Q: What does rev-vdW-DF2 give for solid Ta(C5H15N2Si)2Cl3 (C5H15N2Si has SMILES CN(C)[N-][Si](C)(C)C) (molecular crystal, space group P21/c, 8 formula units per primitive cell) (remark: this method missed its lab check on differences between like compounds; this functional's sublimation energies depend on the pseudopotentials)?
A: The static sublimation energy without vibrational contributions is 139.5 kJ mol⁻¹, the Δ_subH at 298 K (approximated by static Δ_subE − 2RT) is 134.6 kJ mol⁻¹, the static sublimation energy without molecular relaxation is 151.9 kJ mol⁻¹ and the single-molecule energy change on optimisation in vacuo from the solid-state geometry is -12.4 kJ mol⁻¹.

Task: estimate the r²SCAN molecular dynamics result for a recoiling Al atom in AlSb (F-43m) (bonded to 4 Sb, 144-atom cell at 0 K, kicked about 3° off [100], 53° from pointing at a bonded neighbour, on a line that passes 2.0 Å from the Sb atom 4.7 Å ahead, one trajectory after a recoil of 14.3 eV).
Answer: PE at 406.83 fs, referenced to the perfect lattice 7.41 eV, PE at 608.71 fs, referenced to the perfect lattice 8.35 eV and PE at 912.68 fs, referenced to the perfect lattice 8.01 eV

Q: What does r²SCAN ΔSCF on r²SCAN+rVV10 geometries give for a Br atom (no bond to the surface; accepting 3 H bonds from O) of reacted HBr (split into Br (with no bond to the surface) and H (on O)) on MgO(111) after surface hydroxylation, with 13.1 OH/nm² in bridging positions (coverage 1.09 per nm²) (remark: not checked against measurements; other products may be lower)?
A: The Br 3d5/2 binding energy shift relative to Br bonded to H in gas-phase HBr is -6.59 eV, the Br 3d5/2 binding-energy shift excluding final-state relaxation, relative to Br bound to H in gaseous HBr is -4.72 eV and the final-state term of ΔBE(Br 3d5/2) vs. gas-phase HBr (reference Br bonded to H) is -1.87 eV.

Task: estimate the PBEsol on r²SCAN geometries result for an extra Mn atom in fluorosilicate glass (SiOF) with 7% F (charge +1, mean over cells) (remark: not checked against measurements; the glass is a bond-switching model; an electronic state is unsure).
Answer: activation barrier for moving 10 Å from the ground-state site 0.57 eV

Task: estimate the PBEsol ΔSCF on r²SCAN+rVV10 geometries result for a Cl atom (bonded to Ti of the surface; one of 2 alike) of the adsorbed product of the step TiCl3* → TiCl2* + Cl* (earlier: TiCl4 dissociates at its bond to Cl) on clean TiN(100) surface (coverage 0.86 per nm²) (remark: not checked against measurements; the product may have lower forms).
Answer: Cl 2p3/2 binding energy shift relative to Cl bonded to Ti in gas-phase TiCl₄ (work function of the adsorbate-free surface added) -5.21 eV

Q: What does r²SCAN on r²SCAN+rVV10 geometries give for the reaction Na-O + NH3 → Na-NH2 + H-O of one molecule with one Na-O bond in amorphous Na2Si2O5 (lowest found in a search over such bonds) (remark: the same calculation in r2SCAN+rVV10 missed its lab check on reaction energies; a learned potential made the glass; the search is unsure in glasses with a metal; includes a lasting rearrangement of the glass)?
A: The reaction energy ΔE referenced to the isolated molecule and the bare glass, negative if favorable is 0.38 eV.

Task: estimate the DFT-r2SCAN result for H_int in a-InGaSnZnO, In:Ga:Sn:Zn = 2:1:1:2 (remark: a learned potential made the glass; not checked against measurements; in r2SCAN it would probably ionise first at some sites).
Answer: standard deviation among sites of the lowest barrier to a single H jump between cations, q = -1 0.29 eV

Task: estimate the r²SCAN ΔSCF on r²SCAN+rVV10 geometries result for an N atom (in FN; bonded to F, and to O of the surface) of reacted NF3 (split into FN (on O) and 2 × F (on Zn)) on clean wurtzite ZnO(10-10) (coverage 0.75 per nm²) (remark: not checked against measurements; other products may be lower; functionals disagree widely).
Answer: initial-state contribution to the N 1s core-level shift relative to N bonded to 3 F in gas-phase NF₃ -1.52 eV